Calculated properties

According to DFT-PBEsol, a neutral Ru-on-Al antisite in Hf6RuAl2 (P-62m) (27-atom cell, from the pure elements) has a formation energy of 0.69 eV.